Computed values

compound; symmetry; system; functional; remark; result
intermetallic Ta8W; No. 139; neutral missing Ta atom (v(Ta)) (14-fold site), 27-atom cell; optB88-vdW; -; average DOS within approximately ±0.4 eV of the Fermi level 1.218 states/eV per atom
FeRhSe2 (iron rhodium selenide); No. 115; Te-on-Se substitution (Te(Se)), 12.5% Te; rVV10; doubtful: the cells may be in different spin or electronic states, so their differences needn't come from the stated change; total spin moment per cell 0.004 Bohr magnetons
ordered ZrSiTe0.5Se0.5; No. 99; -; PET-OMat-S (machine-learned potential); -; "shear modulus (VRH average) 44.20 GPa; VRH Young's modulus 103.6 GPa; second-order elastic constant C11 172.0 GPa; second-order elastic constant C12 30.34 GPa; second-order elastic constant C13 31.21 GPa; second-order elastic constant C33 43.23 GPa"
intermetallic TiNi2Cu; No. 123; -; HSE06; -; "average DOS within approximately ±0.2 eV of the Fermi level 0.266 states/eV per atom; average electron speed at the Fermi level 6.007 10⁵ m/s"
(001) intermetallic Sc5ZrRu6 surface; No. 71; 20.2 Å film; r2SCAN; -; average DOS within approximately ±0.2 eV of the Fermi level 0.679 states/eV per atom
(110) ordered Zr0.8Ti0.2In surface; No. 123; 4.4 Å film; BEEF-vdW; -; WF 4.0 eV
chalcopyrite CuBSe2; I-42d; zinc-on-boron substitution, 1 out of 8; r2SCAN; -; "computed largest gap near EF 1.845 eV; computed occupied-unoccupied gap 0.000 eV"
intermetallic Mg5MnPt6; No. 71; -; PET-OMat-S (machine-learned potential); -; bulk modulus 128 GPa
(10-11) AlB2-type HfB2 surface; No. 191; 14.9 Å film; HSE06; -; average DOS within approximately ±0.2 eV of the Fermi level 0.143 states/eV per atom
(001) intermetallic BaPdZn2 surface; No. 63; 3.8 Å film; r2SCAN; -; computed band gap Eg 0.0 eV
Zr2ZnSi (zirconium zinc silicide); No. 38; neutral missing Zr atom (v(Zr)) (next to 4 Si and 3 Zn), 28-atom cell; PBEsol; -; average DOS within approximately ±0.4 eV of the Fermi level 0.740 states/eV per atom
K2AlF6 (potassium aluminum fluoride); -; slab model of the (10-10) surface, about 10 Å thick (on the ordered crystal's own axes), with Na for the outermost K; r2SCAN; -; WF 8.8 eV
TmS (thulium sulfide); No. 225; (001) surface, 5.5 Å film; LDA; -; net magnetization 0.6 μB per atom
(11-20) intermetallic IrCo2 surface; No. 187; 3.9 Å film; PBEsol+DMFT; not the ground state; "largest long-lived d-shell local moment in the paramagnetic state 1.439 Bohr magnetons; maximum instantaneous local moment of a d shell 1.818 Bohr magnetons; quasiparticle mass enhancement 3.508"
MgSc2B6 (magnesium scandium boride); No. 191; -; PET-OMat-S (machine-learned potential); -; formation energy per atom -0.6 eV/atom
ordered Sc2Si0.5Ge0.5O5; No. 119; -; PBEsol; -; "vL (polycrystal) 8.786 km s⁻¹; aggregate shear-wave velocity VS 4.817 km s⁻¹; elastic-constant Debye temperature TD 685.0 K"
MgCdZnTe3; -; (010) film, about 9 Å thick (on the ordered crystal's own axes); PBEsol; -; valence band maximum below the vacuum level 5.5 eV
Mg3Cd2HgS6 (magnesium cadmium mercury sulfide); No. 156; Au-on-Hg substitution (Au(Hg)), 1 in 4; r2SCAN; -; substitutional energy 1.3 eV
intermetallic Ca2ZrPd9; No. 123; Co-on-Pd substitution (Co(Pd)) (site 3 of 4), 1 in 18; r2SCAN; -; "average DOS within approximately ±0.4 eV of the Fermi level 0.520 states/eV per atom; spin polarization P close to the Fermi level -11.68 %; total spin moment per cell 2.395 Bohr magnetons; highest spin magnetic moment among all atomic sites 2.092 Bohr magnetons"
Ga2AlN3 (gallium aluminum nitride); No. 20; neutral antisite Ga on the Al sublattice (Ga(Al)), 48-atom cell, from the pure elements; PBEsol; -; E_f 1.7 eV
Pd2Si; P31m; -; HSE06; -; average DOS within approximately ±0.4 eV of the Fermi level 0.175 states/eV per atom
(101) intermetallic Ti4CoAg surface; No. 123; 11.3 Å film; EAM (force field); -; E_surf 1.6 J/m^2
ordered Zn0.25Cd0.75O2; No. 148; -; PBEsol; -; formation energy per atom -0.6 eV/atom
CaSc2Zn9; C2/m; (100) surface, 8.5 Å film; HSE06; doubtful: it includes the strain energy of another functional's geometry; E_surf 1.2 J/m^2
PbSnSSe; No. 6; 2D sheet, 1 layer; GAM; doubtful; CBM depth below vacuum 3.8 eV
lambda-MnO2; -; -; PBEsol+DMFT; not the ground state; "largest long-lived d-shell local moment in the paramagnetic state 2.932 Bohr magnetons; maximum instantaneous local moment of a d shell 3.138 Bohr magnetons"
intermetallic MoCr2; No. 194; neutral antisite Cr on the Mo sublattice (Cr(Mo)), 36-atom cell; r2SCAN; doubtful; "average displacement of first-nearest-neighbor atoms away from the defect site -0.020 angstrom; largest displacement of a host atom 0.066 angstrom"
Ta2Se3 (tantalum selenide); No. 11; -; GAM; doubtful: it includes the strain energy of another functional's geometry; formation energy per atom -0.2 eV/atom
MgSc2Au4In; R-3m; neutral In vacancy, 32-atom cell, from the pure elements; vdW-DF3-opt1; doubtful: it includes the strain energy of another functional's geometry; E_f 1.8 eV
FePdP (iron palladium phosphide); No. 129; (100) surface, 7.2 Å film; r2SCAN; -; "mean distance to the closest neighbouring atom 2.274 angstrom; geometric slab thickness excluding atomic radii 6.065 angstrom; shortest interatomic distance 2.236 angstrom"
intermetallic Y2ZnIn; -; slab model of the (110) surface, about 10 Å thick, with Pb for the outermost In; PBEsol; -; average DOS within approximately ±0.2 eV of the Fermi level 0.655 states/eV per atom
Ti2TaAlC2 (titanium tantalum aluminum carbide); No. 164; -; HSE06; -; formation energy per atom -0.9 eV/atom